At the r2SCAN meta-GGA level, TiV₂Ta₃Ge₃ (Amm2) (+2.25% shear deformation between [001] and [100]) shows a magnetic moment per atom of 0.35 μB per atom.
According to r2SCAN meta-GGA, PbNiC₂O₆ (R3̄m) has a magnetic moment per atom of 0.20 μB per atom.